compound; symmetry; case; functional; remark; magnetic moment [μB per atom]; experiment
Co2FeMnNi4; P-4m2; -; RPBE; -; 1.47; -
AuCuMn2Sb2; Cm; -; RPBE; -; 0.00; -
Li2MnMo3O8; P63mc; -; PBEsol; -; 0.36; -
Co5Fe6Ni; Pmmm; +3% shear strain between [010] and [100]; PBEsol; -; 2.14; -
Cu2FeSb2W; P4mm; -; TPSS; -; 0.00; -
CdFeNiO4; Cmcm; -; PBE+U; -; 0.29; -
B2 CoFe; Pm-3m; -; WC; -; 2.22; saturation moment per atom = 2.35 μB (CsCl type (B2), atomically ordered)
CGaGeV; P3m1; at 4.5 GPa; revPBE; doubtful; 0.05; -
CuFe5Se6; R-3; +1.5% biaxial strain in the (0001) plane; PBE; -; 0.92; -
CsMnP; P4/nmm; spins alternating (001) planes; LDA; -; 0.00; -
Al2Fe6Y3; Im-3m; -; PBE; -; 0.93; -
CsCl-type MnNi; -; -; PBE; -; 2.25; -
BiCo2Li3O6; C2/m; -; r2SCAN; -; 0.00; -
Fe2PtNi; Pmmm; -; LDA; -; 1.54; -
S2Se4V3; -; 2D sheet; PBEsol; -; 0.17; -
Co3Ni; P2/m; -; r2SCAN; -; 1.47; -